Calculations on a lone Au ad-atom directly on MgO(100), with no layer in between with r²SCAN+rVV10 yield an adatom–O bond length (shortest) at the most stable site of 2.20 Å, a height above the topmost atom of the clean surface at the most stable adsorption site of 2.18 Å, an atoms-in-molecules (AIM) charge at the lowest-energy site of -0.31 e and a Hirshfeld spin moment (absolute value) of the adsorbed atom at its global-minimum adsorption site of 0.72 Bohr magnetons.
Calculations on a N dopant on a C site adjacent to a Ti dopant on a Si site in 4H-carborundum in P6_3mc, No. 186 (4H polytype, charge 0, spin 1/2, on the hexagonal site of C and the quasi-cubic site of Si, about Cs symmetry, nucleus: C with 3 Si at 1.83 to 1.85 Å and 1 Ti at 2.02 Å, 2.02 Å from the atom with the most spin, mean of 2 alike) with HSE06 yield a ¹³C isotropic hyperfine parameter a_iso of -10.1 MHz, a dipolar part of the ¹³C hyperfine interaction, (A∥ − A_iso)/2 of 0.60 MHz, a site spin magnetisation (Voronoi-cell integration) of -0.002 electrons, a PAW-sphere s spin population of the atom of -0.002 electrons and a PAW-sphere p spin population of the atom of -0.011 electrons.
Calculations on ferroelectric Pca21-phase HfO2 with uncompensated V_O (3.12% of O sites) ((001) film strained -2% biaxially, Hf32O62 model cell, O migrating across the cation planes during uniform switching via Pbcm) with r²SCAN+rVV10 (remark: this method missed its lab check; real films switch at far lower fields) yield an E_c,int from the path's maximum slope, forward direction of 20.1 MV/cm and an intrinsic coercive field for backward switching, from the steepest slope of the energy path of 20.1 MV/cm.
With RPBE, we obtain for rhenium impurity at the CSL Σ5 (310)[001] symmetric tilt boundary in fcc copper (one segregated atom for every 0.81 nm² of boundary) (remark: the same calculation in r2SCAN missed its lab check) an energy change on moving the solute from a substitutional site in bulk Cu to the most stable segregation site of -0.15 eV.
With HSE06 ΔSCF on r²SCAN+rVV10 geometries, we obtain for an S atom (bonded to O and Cl, and to O of the surface; accepting an H bond from O) of intact adsorbed SOCl2 on OH-terminated m-HfO2(-111) (terminal OH: 2.3 nm⁻², bridging OH: 2.3 nm⁻²) (at a coverage of 0.76/nm²) (remark: its lab check passed, but had no case like this; partly dissociated, with a bond stretched by over 18%; at best metastable, as a reacted form is lower; less sure, as electrons probably drifted into a level that the hole pulls down) an E_B(S 2p3/2) (adsorbate-free surface E_vac = 0, calibrated to one experimental line) of 172.32 eV.
With harmonic transition-state theory on RPBE//rev-vdW-DF2, we obtain for the reaction Rh(C2H4)2(Cp)* → Rh(C2H4)2* + (Cp)* on Rh(211) precovered with 7.9 O per nm² (surface cell area 1.78 nm²) (remark: the layer rearranges into a higher form than its reference, and a lower one may exist; an adsorbate's ring lies on the surface, and has nearly left its metal; an adsorbed state may be short-lived; only an estimate, as no saddle converged; may be too fast, as any rise to the separated fragments isn't counted; the reactant is unbound in this method, so this means little) a log10 of the forward rate coefficient in s⁻¹ at 200 °C of 11.3, a log10 of the forward rate coefficient in s⁻¹ at 300 °C of 11.7 and a log10 of the forward rate coefficient in s⁻¹ at 400 °C of 12.1.
Calculations on one Ar atom on free-standing pristine monolayer 1H-WSe2 (in its well within the opening) with r²SCAN+rVV10 (remark: bonds of the sheet break open; new bonds form within the sheet) yield a vertical distance from the central plane of the sheet of 0.04 Å, a Bader charge on Ar of -0.10 e, a smallest separation between the guest argon and any tungsten atom of the host sheet of 2.28 Å, an average in-plane displacement of the opening's nearest atoms away from the guest of 1.64 Å, a maximum atomic displacement Δr_max within the membrane of 1.64 Å and a net spin magnetisation of 0.00 Bohr magnetons.
With PBEsol, we obtain for the band of the O-H stretch of hydrogen-bonded OH bonded to Ge (mixed with the O-H stretch of hydrogen-bonded OH bonded to Si; the lower in wavenumber of 2 such; one mode per cell) at the reacting site before the step Ge-O-H* + Hf(NMe2)4 → Ge-O-Hf(NMe2)3* + HNMe2 (earlier: GeCl4 binds at O-H and loses Cl as HCl, then H2O replaces the grafted group's Cl with OH, releasing HCl (three times)) on OH-terminated α-cristobalite SiO2(101) with 4.9 single Si-OH groups per nm² (cell area 1.6 nm²) (remark: such values missed their lab check in r2SCAN+rVV10) an ω_harm of 3005 cm^-1.
With r²SCAN-D4/SMD//B3LYP-D4, we obtain for the Si–Si bond of the Si cluster SiH2F–SiH3 oxidized by aqueous H2O2 in the presence of F⁻ (3 additional explicit water molecules, 1 M preassociated etchant, stepwise oxidation) (remark: this method missed its lab check; no saddle was found, so a constrained structure stands in for it) a Gibbs free energy of the first transition state (Si-O bond formation and H transfer) relative to the separated reactants at 25 °C of 37.5 kJ mol⁻¹.
With rev-vdW-DF2, we obtain for the reaction SiCH3* → CH3* + Si* on Ni/Si-terminated NiSi(010) (axes b < a < c) (remark: not checked against measurements) a reaction energy with each species adsorbed separately of 0.02 eV.
Calculations on the etch step (*N)2(*NH)SiH + HF(g) + H2O(g) → (*N)(*NH)SiHF + *NH + H2O(g) (HF breaking the Si-N back bond (to *N), with H2O as the proton's relay) on (0001) β-Si3N4 bearing 6.0 Si-H bonds and 6.0 NH groups per nm² (1.50 nm² surface cell) with HSE06-D3(BJ)//r²SCAN+rVV10 (remark: not checked against measurements) yield an E_coads (both molecules before reaction, negative when bound) of -0.95 eV, an overall reaction energy (isolated reactants to isolated products) of 0.06 eV, a ΔE_r for the most favorable site identified (isolated reactants → isolated products) of -0.34 eV and a ΔE (separated reactants → adsorbed products) of -0.22 eV.
Calculations on the reaction Si-Si + H2 → Si-H + H-Si of one molecule with one Si-Si bond in amorphous SiOₓ with x = 1.75 (modelled as Si40O70) (at one 2.33 Å bond picked for a low transition state and as typical, with the attacked Si bonded to 3 O and 1 Si, and the leaving Si to 2 O and 2 Si at angles of 103°, 113° and 114° to the bond) with PBE0-D3(BJ) on r²SCAN+rVV10 geometries (remark: barely checked against measurements; the glass is a bond-switching model; other bonds change too; probably about 0.2 eV too low, to judge by coupled cluster on molecules) yield a transition-state energy relative to the gas-phase molecule and pristine glass of 2.30 eV and a barrier height from the molecule's lowest-energy configuration adjacent to the bond of 2.42 eV.
Calculations on the etch step (*Ge)(*GeH)2Ge• + COF2(g) → (*Ge)(*GeH)2GeF + COF(g) (the dangling bond taking F from COF2) on Ge(110) with a monolayer of H (one on each outermost Ge atom) (1.36 nm² surface cell) with r²SCAN+rVV10 yield an equilibrium length of the product's new Ge-F bond of 1.78 Å.
Calculations on the gas-phase abstraction Si(CH3)3(N(CH3)2) + O → Si(CH2)(CH3)2(N(CH3)2) + OH with ωB97M-V//ωB97X-D3(BJ) yield a κ_Eckart (highest TS, 100 °C) of 3.5, a κ_Eckart (highest TS, 200 °C) of 2.3, a κ_Eckart (highest TS, 300 °C) of 1.8 and a κ_Eckart (highest TS, 400 °C) of 1.6.
With TASK on r²SCAN geometries, we obtain for gallium-doped Si3Ge (P-4m2) containing 1.9×10²⁰ cm⁻³ of substitutional Ga_Si (0.521% of that sublattice) (ordered alloy, neutral dopant supercell, mm2 site bonded to 2 Si and 2 Ge, cell not relaxed after doping (undoped r2SCAN lattice), no spin-orbit) (remark: not checked against measurements; another form is close in energy, and other methods may prefer it) a ratio of doped to pristine band group velocity at the Fermi level, with supercell folding corrected for of 0.98, a spectral weight retained by the unfolded band at E_F of 81 %, a Ga contribution to the band at the Fermi level of 2.7 % and a contribution of the replaced host atom to the band at the Fermi surface before doping of 0.3 %.
Calculations on the reaction cyclo[CH2CHCHCHCHCHCHCH]* → cyclo[CHCHCHCHCHCHCHCH]* + H* on Al/Cu-terminated η2-CuAl(001) (axes b < c < a) with harmonic transition-state theory on rev-vdW-DF2 (remark: this method missed its lab check on barriers) yield a log10 of the forward rate coefficient in s⁻¹ at 200 °C of 5.6, a log10 of the forward rate coefficient in s⁻¹ at 300 °C of 7.0, a log10 of the forward rate coefficient in s⁻¹ at 400 °C of 8.1 and a log10 of the reverse rate constant in s⁻¹ at 300 °C, per site at unit coverages of 4.1.
With r²SCAN+rVV10, we obtain for the ligand transfer F* + BI3 → I* + BFI2, which hands I to a top Al atom (originally bonded to 3 O and 3 F) on fluorinated α-Al2O3(0001) with 15.3×10¹⁴ F/cm² (1.37 nm² surface cell) (remark: not checked against measurements) a reactant adsorption energy before reaction (negative means binding) of -0.40 eV and an energy change of reaction at infinite separation of reactants and products, using the lowest-energy form of the surface found of 1.14 eV.
With r2SCAN, we obtain for a Ca dopant on a Ga site adjacent to a vacancy on the Ga sublattice in wurtzite gallium(III) nitride (spin state with total moment 1 μB for defect charge -1 and 2 μB for defect charge -2, metastable form of the defect at charge -2) (remark: one charge is never the lowest (negative U); the pair isn't bound at some charges; one charge would lose its carrier to a band; such barriers missed their lab check, and real ones can be far lower) a classical electron capture barrier at charge -1 from the configuration coordinate diagram of 0.28 eV.
Calculations on a vacancy on the O sublattice in rhombohedral lanthanum aluminum oxide in R-3c, No. 167 (M_tot = 0 μ_B at q = +2, M_tot = 1 μ_B at q = +1) with HSE06 (remark: such energies were too low in their lab check) yield a vertical emission energy for radiative electron capture at charge state +2 of 0.69 eV, a vertical absorption energy for exciting an electron from the defect at charge +1 to the conduction band of 3.13 eV, a vertical PL energy, valence band hole captured by the defect at q = +1 of 2.33 eV and a vertical photoionization energy for hole emission from charge state +2 of 4.77 eV.
With r2SCAN, we obtain for an unsupported 0.71-nm-thick nanosheet with (001) faces, made of Al3Ru2 in I4/mmm, No. 139 ([010] transport at 300 K, 5 atomic layers, two Al-terminated surfaces with an as-cut outer Al–Ru interlayer distance of 1.26 Å) (remark: not checked against measurements) a ballistic conductance per unit width for a Fermi level shift of -0.2 eV of 5.69 G₀/nm, a ballistic conductance per unit width for a Fermi level shift of -0.1 eV of 5.12 G₀/nm, a ballistic conductance per unit width for a Fermi level shift of +0.1 eV of 4.33 G₀/nm and a ballistic conductance per unit width for a Fermi level shift of +0.2 eV of 4.13 G₀/nm.
With PBEsol, we obtain for monoclinic (P21/c) Hf0.25Zr0.75O2 with Ti on 3.12% of the cation sites (stress-free, one quasi-random Zr24Hf7TiO64 cell) an orientationally averaged static dielectric constant, clamped cell of 20.7, a lowest eigenvalue of the clamped static dielectric tensor of 16.7, a middle principal static relative permittivity at fixed strain of 21.6 and a largest principal static dielectric constant at fixed strain of 23.8.
With PBEsol on rescaled r²SCAN geometries, we obtain for F trapped at a vacancy of Si in CoSi2 in Fm-3m (F next to 1 Si and 2 Co, including the vacancy's formation, F taken from F2 gas, removed Si referred to the pure element) (remark: not checked against measurements) a solution energy without ZPE correction of 0.84 eV and an energy of solution corrected for zero-point vibrations using r2SCAN frequencies of 0.87 eV.
Calculations on a surface Al atom (bonded to 6 Al, and to W of the adsorbate; level with the adsorbate-free surface's top heavy atom) beside the adsorbed product of the step WCl4* → WCl3* + Cl* (earlier: WCl5 dissociates at its bond to Cl) on bare Al(111) slab (at a coverage of 0.91/nm²) with r²SCAN on r²SCAN+rVV10 geometries (remark: the product may have lower forms) yield a ground-state QTAIM charge of Al of 0.68 e and a net Bader charge of the core-ionized aluminum atom, core-hole charge included of -1.00 e.
With r²SCAN molecular dynamics, we obtain for the recoil ejection of Si from the surface of (111)-oriented Si slab with one Si-H bond per top atom, to which 1.7 HF per nm² is then added (kick along the outward normal to the Si atom and not to its ligands, which has 1 Si-Si, 2 Si-F and 1 Si-H bonds to the surface or its ligands and lies 0.65 Å below the highest atom, 1.15 nm² cell at 0 K, one trajectory after a recoil of 5.19 eV, the departing fragment being the kicked atoms with any ligands that hung on them, less any that have broken away) (remark: may be off, as the trajectory didn't conserve energy well) an E_kin,n of the outgoing fragment at 21.96 fs of 1.45 eV, an E_kin,n of the outgoing fragment at 49.67 fs of 1.01 eV, an E_kin,n of the outgoing fragment at 81.43 fs of 0.74 eV and an E_kin,n of the outgoing fragment at 118 fs of 0.52 eV.